DFT results

Tetrakis(dimethylamido)hafnium adsorbed on a full inhibitor layer of 1,3-diisopropylimidazol-2-ylidene (bound by IiPr + H* → C9H17N2*; 0.7 per nm²) on amorphous SiO2 with 4.1 OH per nm² (1.45 nm² cell) was studied in transition-state theory on r2SCAN+rVV10 (remark: not checked against measurements; one patch of a glass that a learned potential made; the slab has a lower form; with estimated vibrations), where its E<sub>a</sub>(molecular desorption, 250 °C) in the Arrhenius rate law equals 1.40 eV, its log10(ν<sub>des</sub> / s⁻¹) for desorption of the intact molecule at 250 °C equals 22.3, its log10 of the rate coefficient for molecular desorption in s⁻¹ at 150 °C equals 5.6, its log10 of the rate coefficient for molecular desorption in s⁻¹ at 250 °C equals 8.8 and its log10 of the rate coefficient for molecular desorption in s⁻¹ at 350 °C equals 11.0.